Computed values

rock salt ZnO with Se on 2.08% of the anion sites, stress-free, Zn48O47Se cell by HSE06 on r2SCAN+rVV10 geometries (remark: the same calculation in r2SCAN+rVV10 missed its lab check) => ΔE vs. wurtzite (B4) 293.2 meV per formula unit